Simulation summary

Crystal & Space group & System & Theory & Remark & Result \\
\hline
4H-carborundum & - & complex of carbon-site nitrogen and an interstitial oxygen atom, 4H polytype, charge +1, on the C site with 4 Si at 1.88 to 1.90 Å, atom: O with 1 C at 1.42 Å and 1 Si at 1.59 Å, part of the defect & DFT (r2SCAN) & - & QTAIM atomic charge of O in the ground state -1.46 e \\
monoclinic zirconium(IV) oxide & P21/c & zirconium-site rhodium, overall spin moment 3 μB when the defect charge is +2, 2 μB when it is +1 & hybrid DFT (HSE06) & the same atoms are lower as another defect; the host also self-traps holes; such energies were too low in their lab check & vertical photoionization energy for hole emission from charge state +2 1.57 eV \\
one N atom replacing one O atom in amorphous In-Ga-Zn oxide (In:Ga:Zn atomic ratio 5:1:6) & - & O site with d(O–Ga) = 1.84 Å and d(O–In) = 2.06, 2.16 Å in the defect-free cell, εF at CBM, μ = ½E(N2) and ½E(O2) & DD-PBE0 & a learned potential made the glass; not checked against measurements, and a related check on crystals missed; a single hole may be bound too weakly; one site in one model & defect formation energy E^f[X^q] for q = 0 4.65 eV \\
diamond cubic elemental silicon & - & complex of a substitutional nitrogen impurity and an interstitial carbon atom, most favourable atomic arrangement for each defect charge & hybrid DFT (HSE06) & a charge isn't stable at this strain & formation energy relative to the unstrained crystal at +2% biaxial strain in the (001) plane, most stable orientation, defect charge -1, Fermi energy at the valence band edge -41 meV \\
NH2 on an a-SiO2 slab with surface densities of 2.1 trimethylsiloxy and 2.1 OH per nm² & - & molecular adsorbate, areal density 0.69 nm⁻² & HSE06-D3//r2SCAN+rVV10 & not checked against measurements; distant slab atoms move, so it may depend on the cell's size; one small patch, and a learned potential made the glass; the surface is metastable, as it has a lower form; at best metastable, as a reacted form is lower in r2SCAN+rVV10 & Ead (negative values indicate attraction to the surface) -0.59 eV \\
WSi2 & I4/mmm & B migration by the interstitial mechanism, in the fastest direction, along [001], under 1 bar each of B2H6 and H2, as if the solution stayed dilute and no compound formed & r2SCAN + harmonic transition-state theory & not checked against measurements & log10 permeability in atoms/(m·s) at 100 °C -36.1; log10 permeability in atoms/(m·s) at 400 °C -7.6; log10 permeability in atoms/(m·s) at 800 °C 5.7 \\
clean Si(001)-2×1, strained by +3.0% in its plane & - & reaction Ga (second layer) + Si (top layer) → Ga (top layer) + Si (second layer) (direct exchange between the top two layers; the two bonded atoms swap places directly, with no adatom or vacancy to help), 2.51 nm² cell & RPBE//r2SCAN+rVV10 & not checked against measurements; a bare dimer is flat rather than buckled in some state; on this stretched face a flat dimer may be lower; other bonds change too & reaction energy (negative = exothermic) -0.53 eV \\
CCHCHCHCH(C)O* dissociation to CCHCCHCH(C)O* + H* at the (10-15) surface of ruthenium & - & - & optB88-vdW//rev-vdW-DF2 & the same calculation in rev-vdW-DF2 missed its lab check & Ea from the adsorbed reactant 1.42 eV \\
low-density amorphous InGaZnO4 (5.24 g/cm³) & - & In atom (neighbours O at 2.06, 2.13, 2.28, 2.32 and 2.48 Å; H at 1.80 Å; nearest metal Ga at 3.01 Å; 1.8 Å from the defect) at interstitial H (charge -1; as H on metal; nearest metals In at 1.8 Å, Zn at 2.7 Å, Zn at 2.7 Å, Ga at 2.9 Å and Ga at 3.3 Å) & LAK ΔSCF on r2SCAN geometries & not checked against measurements; a learned potential made the glass; usually not the lowest form at this charge; without the cell's charged background, about 0.2 eV higher per unit of positive charge & In 3d XPS binding energy shift vs. the mean over In atoms in the defect-free film -0.45 eV \\
Bi-substituted 3C-SiC (F-43m) at a doping level of 1.8×10²¹ atoms/cm³ (3.7% of C lattice positions) & - & without spin-orbit coupling, periodic arrangement of neutral dopant atoms, undoped bulk r2SCAN cell dimensions & HSE06 on r2SCAN geometries & this method missed its lab check & calculated change in Eg on adding as many electrons to the undoped host in jellium -0.076 eV; conductivity effective mass of the undoped host with an equal electron concentration in jellium 0.363 m_0; unscreened ħω_p (undoped host, same electron count, jellium background) 2.61 eV \\
the aqueous equilibrium [Ru(C5H7O2)(H2O)4]²⁺ ⇌ [Ru(C5H7O2)(OH)(H2O)3]⁺ + H⁺ & - & ligand, in any protonation state: acetylacetonate & PBE0-D3(BJ)/SMD//B3LYP-D4 with 12 explicit outer waters & the same calculation in ωB97M-V/SMD missed its lab check; the method's mean absolute error on like measurements is 2.2 log units & pK_a at 25 °C 0.1 \\
reaction Cu(acac)2* → Cu(CH3C(O)CHC(CH2)O)(acac)* + H* on Al-terminated θ-CuAl2(001) precovered with 5.5 C2H5 per nm² & - & 1.83 nm² cell, acac: acetylacetonate & rev-vdW-DF2 & this method missed its lab check on clean surfaces' barriers; the surface itself rearranges; the layer rearranges into a higher form than its reference, and a lower one may exist; it binds differently on the clean surface & coverage-induced shift of the transition-state energy from its clean-surface value, both relative to the gas phase 3.83 eV \\